{"compound": "anatase-phase TiO2 (space group I41/amd) with 1.56% of the Ti atoms replaced by Zr (4.6×10²⁰ cm⁻³)", "system": "periodically repeated neutral dopants, lattice constants fixed at the undoped r2SCAN values, no SOC", "method": "TASK on r2SCAN geometries", "remark": "not checked against measurements", "number of itinerant carriers in the host bands per dopant": 0.00}
{"compound": "4H-SiC:V (P63mc, 1.56% of Si sites, [V] = 7.6×10²⁰ cm⁻³)", "system": "periodically repeated neutral dopants, k site coordinated by 4 C, r2SCAN lattice constants of the pristine host, site symmetry m, no SOC", "method": "TASK on r2SCAN geometries", "remark": "not checked against measurements; another form is close in energy, and other methods may prefer it; one dopant per cell can't show mixed charge states", "number of itinerant carriers in the host bands per dopant": 0.00}
{"compound": "InGaZnO4 (R3m) containing 3.1×10²¹ cm⁻³ of Ge_Zn defects (25% of Zn sites)", "system": "periodically doped crystal, Ga and Zn segregated by layer, neutral dopants in a Cs configuration, cell held at the pristine r2SCAN size and shape, no spin-orbit interaction", "method": "HSE06 on r2SCAN geometries", "remark": "not checked against measurements; the host is distorted throughout the cell; one dopant per cell can't show mixed charge states", "number of itinerant carriers in the host bands per dopant": 0.00}
{"compound": "Pmc21 MgZnO2 doped with 1.3×10^21 cm^-3 Sn on Zn sites (6.25% substitution)", "system": "ordered alloy phase, periodic dopants in the neutral charge state, undoped r2SCAN lattice vectors, spin-orbit effects omitted", "method": "TASK on r2SCAN geometries", "remark": "not checked against measurements; one dopant per cell can't show mixed charge states", "number of itinerant carriers in the host bands per dopant": 0.00}
{"compound": "cerium-doped c-SrTiO3 (Pm-3m) (Ce on 12.5% of Ti sites, 2.1×10²¹ Ce atoms per cm³)", "system": "periodically repeated neutral dopants, lattice constants fixed at the undoped r2SCAN values, no SOC", "method": "HSE06 on r2SCAN geometries", "remark": "not checked against measurements; forms that distort the whole host were lower", "number of itinerant carriers in the host bands per dopant": 0.00}
{"compound": "InGaZnO4 (R3m) containing 1.4×10²¹ cm⁻³ of Pb_In defects (11.1% of In sites)", "system": "non-SOC calculation, crystal with distinct Ga and Zn layers, ordered array of charge-neutral dopants, undoped lattice constants from r2SCAN", "method": "TASK on r2SCAN geometries", "remark": "not checked against measurements; one dopant per cell can't show mixed charge states", "number of itinerant carriers in the host bands per dopant": 0.00}
{"compound": "AlSb (F-43m) at a substitutional Ge doping level of 2.7×10²⁰ cm⁻³ (Al-site dopant fraction x = 1.56%)", "system": "neutral dopants in a periodic supercell, lattice constants fixed at the undoped r2SCAN+rVV10 values, without SOC", "method": "DFT (r2SCAN)", "remark": "not checked against measurements; one dopant per cell can't show mixed charge states", "number of itinerant carriers in the host bands per dopant": 0.00}
{"compound": "2H-MoTe2 (P63/mmc) with a substitutional Si_Te density of 5.4×10²⁰ cm⁻³ (2.08% of the Te sublattice)", "system": "layered crystal in bulk form, neutral dopant superlattice, r2SCAN+rVV10 cell parameters of the undoped host, SOC excluded", "method": "LAK on r2SCAN+rVV10 geometries", "remark": "not checked against measurements; one dopant per cell can't show mixed charge states", "number of itinerant carriers in the host bands per dopant": 0.00}